* amorphous mixed oxide of indium, gallium and zinc in the atomic proportions 1:1:4, O atom (neighbours Ga at 1.90 Å (which has 4 O), Ga at 1.93 Å (4 O), Zn at 2.04 Å (4 O), In at 2.33 Å (5 O); 3.16 Å from the defect) at an O vacancy (charge 0; the missing O was bonded to 2 In and 2 Zn; nearest metals In at 1.5 Å, Zn at 1.8 Å, Zn at 2.2 Å, Ga at 3.0 Å and In at 3.1 Å): r2SCAN ΔSCF (remark: not checked against measurements; a learned potential made the glass) oxygen 1s core-level binding energy minus its mean value in the film without defects 0.70 eV